First-principles data

## low-density a-InGaZnO4 (ρ = 5.24 g/cm³), Zn atom (bonded to 3 O; to 4 O without the defect; 2.34 Å from the defect) at an O vacancy holding one H (charge +1; as H on metal; the missing O was bonded to 1 In, 1 Ga and 1 Zn; nearest metals Ga at 1.5 Å, Zn at 2.4 Å, In at 3.3 Å, Zn at 3.4 Å and Zn at 3.4 Å)
LAK on r2SCAN geometries results
remark: such values missed their lab check; a learned potential made the glass
zinc-67 quadrupolar coupling C_Q: 51.5 MHz